Simulation summary

Calculations on vanadium (V, which isn't a vacancy) on Si's site in β-Si3N4 [P63/m] (charge -2, spin 3/2, about Cs symmetry, nucleus: V with 4 N at 1.98 to 2.00 Å, part of the defect and with the most spin) with HSE06 (remark: not checked against measurements) yield a ⁵¹V quadrupolar coupling constant of 8.45 MHz and an EFG asymmetry (V_xx − V_yy)/V_zz of 0.86.

With r2SCAN on HSE06 geometries, we obtain for a vanadium dopant on a Si site next to a H interstitial defect in 4H-carborundum (4H polytype, charge +1, spin 1/2, on the quasi-cubic site of Si, about C1 symmetry, nucleus: V with 1 H at 1.85 Å, 4 C at 1.89 to 2.19 Å and 3 Si at 2.55 to 2.62 Å, part of the defect and with the most spin) (remark: not checked against measurements) a ⁵¹V quadrupolar coupling constant of -8.13 MHz.

With DD-PBE0 on HSE06 geometries, we obtain for vanadium (V, which isn't a vacancy) on Mg's site in MgO [Fm-3m] (charge +2, spin 1/2, about D4h symmetry, nucleus: V with 6 O at 1.90 to 1.99 Å, part of the defect and with the most spin) (remark: not checked against measurements) a ⁵¹V quadrupolar coupling constant of -6.76 MHz.